Simulation summary

Formula	Space group	System	Theory	Remark	¹¹⁵In isotropic hyperfine constant [MHz]	b(¹¹⁵In) (A∥ = a + 2b) [MHz]
bixbyite In2O3	Ia-3	Ni on In's site, charge -1, spin 1, on the In site with 6 O at a mean 2.18 Å, about S6 symmetry, nucleus: In with 6 O at 2.15 to 2.23 Å, 3.3 Å from the atom with the most spin, mean of 6 alike	DD-PBE0 on HSE06 geometries	the isotropic part lacks core polarization	-11.3	-0.30